First-principles data

Task: estimate the r²SCAN result for ordered CdSe0.75S0.25 [P-43m, No. 215].
Answer: polycrystalline transverse sound velocity 1.714 km/s and Debye characteristic temperature from elastic data 189.3 K

Q: What does EAM (force field) give for Pd5Pt3 [I4/mmm, No. 139]?
A: The polycrystalline transverse sound velocity is 1.997 km/s and the Debye characteristic temperature from elastic data is 274.4 K.